Simulation summary

K4Ba4Hg4BiSb3 [P-43m] by DFT (PBEsol) => extraordinary minus ordinary refractive index 0.000
Mg3BeC2 [Pn-3m] by DFT (PBEsol) => extraordinary minus ordinary refractive index 0.000
Ti4CoIr3As4 [P-43m] by DFT (PBEsol) => extraordinary minus ordinary refractive index 0.000